Computed values

| formula | space group | case | functional | remark | initial-state O 1s ΔBE referenced to the defect-free host (1 atom, distance to defect center 3.2 Å, algebraic minimum over 2 nonequivalent sites at that distance) [eV] | initial-state O 1s core-level binding energy shift relative to the pristine crystal for an atom 3.2 Å from the defect center (higher value of 2 inequivalent site types at that distance) [eV] | initial-state O 1s BE shift vs. pristine bulk (one atom, 3.6 Å from defect center) [eV] | initial-state O 1s BE shift vs. pristine bulk (one atom, 3.9 Å from defect center) [eV] | initial-state O 1s ΔBE referenced to the defect-free host (1 atom, distance to defect center 4.0 Å, algebraic minimum over 2 nonequivalent sites at that distance) [eV] | initial-state O 1s core-level binding energy shift relative to the pristine crystal for an atom 4.0 Å from the defect center (higher value of 2 inequivalent site types at that distance) [eV] |
|---|---|---|---|---|---|---|---|---|---|---|
| HZO | Pc, no. 7 | Y_{Zr}-La_{Zr} associate, polar orthorhombic phase, alternating Hf/Zr (001) layers, charge state 0 | DFT (r2SCAN) | such values missed their lab check | -0.22 | -0.14 | 0.12 | -0.10 | -0.07 | 0.00 |